Cr2MnO8 (space group P-3), 120-degree spiral spin configuration; LDA; maximum atom-resolved spin moment 2.175 μB; E − E(FM start) 4.523 meV per Mn atom
CrSbZr (space group Pnma), under uniaxial strain of +0.8% in the [010] direction; PBEsol; maximum atom-resolved spin moment 2.509 μB; ΔE vs. the undeformed cell 0.411 meV/atom; uniaxial stress (tension positive) 0.859 GPa